Computed values

Q: What does PET-OMat-S (machine-learned potential) give for monoclinic TaPtSe4 [C2/c, #15] (remark: doubtful: it includes the strain energy of another functional's geometry)?
A: The energy relative to the P-3m1 order with 0% unlike pairs is 89.55 meV/atom.

Q: What does HSE06+D3(BJ) give for monoclinic C2N4O4S3 [C2/c, #15] (under 3 GPa)?
A: The mean electron mass is 2.45 m_e.

Task: estimate the GGA-PBEsol result for cinnabar CdTe [P3121, #152] (remark: doubtful).
Answer: extinction coefficient at 589 nm 0.499

Task: estimate the GGA-PBEsol result for orthorhombic KNaTa2O6 [Amm2, #38].
Answer: bulk modulus 205 GPa

Q: What does r²SCAN give for monoclinic SnCdSSe [P2/m, #10] (-0.8% (001) biaxial strain) (remark: doubtful)?
A: The extinction coefficient at 589 nm is 2.361.

Task: estimate the PET-MAD-S 1.6 (machine-learned potential) result for rhombohedral SrCaIrRh3 [R3m, #160].
Answer: volume 18.4 Å³/atom

Task: estimate the GGA-PBEsol result for monoclinic NaFeO2 [P2/c, #13].
Answer: mean distance from the Fe site to its 4 nearest neighbours 2.000 Å

Q: What does TM give for rhombohedral MgCN2 [R-3m, #166] (ε = -3% along [0001], all other strain components zero)?
A: The mean electron mass is 0.97 m_e.

Task: estimate the MACE-MPA-0 (machine-learned potential) result for Ti2HfVN4 [R3m] (+3% biaxial strain in the (0001) plane).
Answer: volume 10.3 Å³/atom

Q: What does SevenNet-0+D3(BJ) (machine-learned potential) give for tetragonal Pb2HfTiO6 [P4/mmm, #123]?
A: The energy of formation is -2.50 eV/atom.

Q: What does HSE give for trigonal Ga6N2P3As [P3m1, #156] (applied [1-100]–[0001] shear of +3%)?
A: The calculated band gap is 0.00 eV.

Q: What does HSE give for cubic Mn4Se3S [P-43m, #215] (remark: not the ground state)?
A: The largest spin moment on one atom is 4.525 μB.